InGaSTe, sheet by DFT (LDA) -> computed bandgap energy 1.35 eV
ZrTaC2 [R-3m] by DFT-PBEsol -> formation energy -0.85 eV/atom
hafnium titanate [I-4m2], (100) face, t_film = 5.9 Å by PBEsol+U -> E_surf 1.02 J/m2
Cd4ZnSe3S2 [Cm] by DFT-PBEsol -> formation energy -0.61 eV/atom